{"compound": "Pt5Ge", "space_group": "C2/m", "system": "(023) surface", "method": "the study of adsorption in BEEF-vdW (on RPBE's structures)", "spread of the adsorption energy of CO over BEEF-vdW's ensemble [eV]": 0.16}